Computed values

With DFT (r2SCAN), we obtain for Si2SnGe [P-4m2, No. 115] ((3,3) superlattice) a density of 4.254 g/cm3, an average distance from each atom to its closest neighbor of 2.493 Å, a cell length a of 4.086 Å, a lattice constant c of 17.36 Å, a mean interatomic distance between germanium and its 4 nearest neighbouring atoms of 2.444 Å and a mean interatomic distance between tin and its 4 nearest neighbouring atoms of 2.566 Å.

With DFT (PBEsol), we obtain for TiNb4In [Amm2, No. 38] a density of 8.287 g/cm3, an average distance from each atom to its closest neighbor of 2.801 Å, a cell length a of 4.572 Å, a unit cell dimension b of 3.487 Å, a lattice constant c of 13.43 Å and a mean interatomic distance between niobium and its 12 nearest neighbouring atoms of 2.970 Å.

With DFT (r2SCAN), we obtain for Sn4SPoTe2 [Fmm2, No. 42] a density of 6.245 g/cm3, an average distance from each atom to its closest neighbor of 2.907 Å, a cell length a of 8.875 Å, a unit cell dimension b of 12.58 Å, a lattice constant c of 9.251 Å and an average Sn nearest-neighbor distance of 2.835 Å.

Calculations on Mn2CoRhZn4 [P4/mmm, No. 123] ((2,2) superlattice) with DFT (PBEsol) yield a density of 8.643 g/cm3, an average distance from each atom to its closest neighbor of 2.602 Å, a cell length a of 3.705 Å, a lattice constant c of 14.93 Å, a mean interatomic distance between cobalt and its 12 nearest neighbouring atoms of 2.602 Å and a mean interatomic distance between rhodium and its 12 nearest neighbouring atoms of 2.650 Å.

With DFT (r2SCAN), we obtain for MoIrCo2 [Amm2] a density of 13.28 g/cm3, an average distance from each atom to its closest neighbor of 2.568 Å, a cell length a of 4.218 Å, a unit cell dimension b of 5.298 Å, a lattice constant c of 9.090 Å and a mean interatomic distance between molybdenum and its 12 nearest neighbouring atoms of 2.624 Å.

With DFT (r2SCAN), we obtain for Co2ZrGe2 [I4/mmm, No. 139] a density of 8.193 g/cm3, an average distance from each atom to its closest neighbor of 2.418 Å, a cell length a of 3.794 Å, a lattice constant c of 9.977 Å and a mean interatomic distance between germanium and its 5 nearest neighbouring atoms of 2.316 Å.

Calculations on Ag3Au3Sn2 [Pmm2] (1 + 1 superlattice) with DFT (r2SCAN) yield a density of 12.49 g/cm3, an average distance from each atom to its closest neighbor of 2.872 Å, a cell length a of 3.234 Å, a unit cell dimension b of 9.359 Å, a lattice constant c of 5.059 Å and a mean interatomic distance between silver and its 12 nearest neighbouring atoms of 3.008 Å.

With DFT (r2SCAN), we obtain for Cu5Au5Sn2 [P21, No. 4] ((2,2) superlattice) a density of 13.35 g/cm3, an average distance from each atom to its closest neighbor of 2.634 Å, a cell length a of 7.597 Å, a unit cell dimension b of 4.698 Å, a lattice constant c of 10.74 Å and a conventional unit cell angle β of 91.46 degrees.

With DFT (r2SCAN), we obtain for Hg3ZnSeSTe2 [P3m1, No. 156] ((3,3) superlattice) a density of 7.163 g/cm3, an average distance from each atom to its closest neighbor of 2.599 Å, a cell length a of 4.383 Å, a lattice constant c of 43.20 Å, a mean interatomic distance between sulfur and its 4 nearest neighbouring atoms of 2.605 Å and a mean interatomic distance between selenium and its 4 nearest neighbouring atoms of 2.655 Å.

With DFT (r2SCAN), we obtain for CdHgSe2 [P-4m2] (2 + 2 superlattice) a density of 6.674 g/cm3, an average distance from each atom to its closest neighbor of 2.666 Å, a cell length a of 4.364 Å, a lattice constant c of 12.30 Å, a mean interatomic distance between cadmium and its 4 nearest neighbouring atoms of 2.660 Å and a mean interatomic distance between mercury and its 4 nearest neighbouring atoms of 2.680 Å.

Calculations on WIr4 [I4/m, No. 87] with DFT (r2SCAN) yield a density of 21.73 g/cm3, an average distance from each atom to its closest neighbor of 2.708 Å, a cell length a of 6.121 Å, a lattice constant c of 3.886 Å and a mean interatomic distance between iridium and its 12 nearest neighbouring atoms of 2.743 Å.

With DFT (r2SCAN), we obtain for CoPdNi6Ge4 [P4mm, No. 99] ((1,1) superlattice) a density of 9.021 g/cm3, an average distance from each atom to its closest neighbor of 2.334 Å, a cell length a of 3.498 Å, a lattice constant c of 12.16 Å, a mean interatomic distance between cobalt and its 9 nearest neighbouring atoms of 2.574 Å and a mean interatomic distance between palladium and its 9 nearest neighbouring atoms of 2.690 Å.

With DFT (r2SCAN), we obtain for Ta2Nb5V5 [P2/m, No. 10] ((1,1) superlattice) a density of 9.253 g/cm3, an average distance from each atom to its closest neighbor of 2.705 Å, a cell length a of 5.595 Å, a unit cell dimension b of 4.397 Å, a lattice constant c of 7.886 Å and a conventional unit cell angle β of 90.67 degrees.

Calculations on Ti4ZnGaN2 [P-3m1, No. 164] ((2,2) superlattice) with DFT (r2SCAN) yield a density of 5.667 g/cm3, an average distance from each atom to its closest neighbor of 2.253 Å, a cell length a of 3.007 Å, a lattice constant c of 26.54 Å, a mean interatomic distance between zinc and its 12 nearest neighbouring atoms of 2.902 Å and a mean interatomic distance between gallium and its 12 nearest neighbouring atoms of 2.888 Å.

Calculations on Sc6SiGeS4 [Pmmn, No. 59] ((2,2) superlattice) with DFT (r2SCAN) yield a density of 3.675 g/cm3, an average distance from each atom to its closest neighbor of 2.652 Å, a cell length a of 3.750 Å, a unit cell dimension b of 5.311 Å, a lattice constant c of 22.63 Å and a mean interatomic distance between germanium and its 6 nearest neighbouring atoms of 2.658 Å.

With DFT (r2SCAN), we obtain for Zr4TeSe [C2/m, No. 12] a density of 6.789 g/cm3, an average distance from each atom to its closest neighbor of 2.841 Å, a cell length a of 26.06 Å, a unit cell dimension b of 3.569 Å, a lattice constant c of 6.185 Å and a conventional unit cell angle β of 103.6 degrees.